Computed values

crystal & symmetry & system & method & remark & result \\
\hline
Mg2CaBN3 & P63/mmc & -0.5% biaxial strain in the (0001) plane & r2SCAN & - & strain normal to the (0001) plane 0.142 % \\
Ca$_{2}$MgO$_{3}$ & Immm & - & r2SCAN & - & formation energy -3.07 eV per atom \\
Mg$_{2}$In$_{3}$AlO$_{8}$ & R$\bar{3}$m & - & r2SCAN & - & formation energy -2.36 eV per atom \\
NbZn$_{2}$Ga & P4/mmm & - & BEEF-vdW & - & bulk modulus 121 GPa \\
WHfTaC$_{3}$ & Imm2 & - & HSEsol & - & volume 10.9 Å³ per atom \\
MgScGa & P6$_{3}$/mmc & - & PBEsol & - & volume 18.8 Å³ per atom \\
SrMg$_{4}$AsP$_{7}$ & P1 & - & HSE06 & - & calculated band gap 1.44 eV \\
Ca3As2P & P-62m & +1.5% uniaxial strain along [0001] & rVV10 & - & density of states within about 0.4 eV of the Fermi level 0.097 states/eV per atom \\
Ti$_{2}$VSn & P4/mmm & constrained to the Ti$_{2}$TaSn lattice & r2SCAN & - & mean distance to the nearest neighbour 2.821 Å; mean distance from the V site to its 14 nearest neighbours 3.012 Å \\
MoNb6In & Pm-3 & - & SevenNet-0 (machine-learned potential) & - & bulk modulus 158 GPa \\
Au$_{2}$GeO$_{3}$ & Cc & - & MACE-MPA-0+D3(BJ) (machine-learned potential) & without LO-TO splitting & highest zone-center phonon frequency 755 cm⁻¹ \\
Ag$_{3}$AlB$_{8}$ & P6/mmm & - & LDA & - & volume 9.5 Å³ per atom \\